Computed values

Task: estimate the DFT-r2SCAN result for tetragonal YZrFe4Si4 (space group P4/mmm).
Answer: magnetisation 0.79 T and spin polarisation at Fermi level -26 %

Task: estimate the r2SCAN+U result for rhombohedral SrFe2O(BO3)2 (space group R32).
Answer: electron mass (in the ab plane) 40 m_e

Q: What does r2SCAN+rVV10 give for Sb2S3 (space group R-3m)?
A: The electron mass (in the ab plane) is 0.18 m_e and the electron mass (along c) is 1.8 m_e.

Q: What does DFT-r2SCAN give for orthorhombic RbPbScF6 (space group Imma)?
A: The electron mass (along b) is 0.84 m_e, the electron mass (along c) is 0.87 m_e and the electron mass (along a) is 1.1 m_e.

Q: What does DFT-r2SCAN give for monoclinic Ni7Sb3 (space group C2/m)?
A: The calculated band gap is 0.00 eV.

Task: estimate the DFT-r2SCAN result for orthorhombic Zr6InBi (space group Amm2).
Answer: absorption of a small sphere in water (400 to 700 nm) 14 μm²/μm³ and absorption of a small sphere in water (700 to 1350 nm) 5.1 μm²/μm³

Q: What does DFT-r2SCAN give for cubic Ru2AlSi (space group Fm-3m)?
A: The interband ε2 (3 eV) is 12 and the interband ε2 (5 eV) is 6.9.

Q: What does DFT-r2SCAN give for monoclinic RbO3 (space group P21)?
A: The elastic constant (C46) is -1.0 GPa.

Task: estimate the r2SCAN+U+rVV10 result for MnSnOCl2 (space group Cmcm).
Answer: net moment 0.00 μB per atom

Task: estimate the DFT-r2SCAN result for monoclinic YPd2In2 (space group P21/m).
Answer: permittivity at 633 nm (ε1) -1.1 and permittivity at 633 nm (ε2) 17

Task: estimate the DFT-r2SCAN result for tetragonal ThCoBN (space group P4/nmm).
Answer: energy of formation -1.07 eV per atom

Q: What does DFT-r2SCAN give for tetragonal Y2Ni3PdGa4 (space group P-4m2)?
A: The shear modulus is 38.0 GPa, the Young's modulus is 103 GPa, the Poisson ratio is 0.36, the density is 7.46 g/cm³, the hydrostatic bulk modulus is 122 GPa and the universal anisotropy index is 0.81.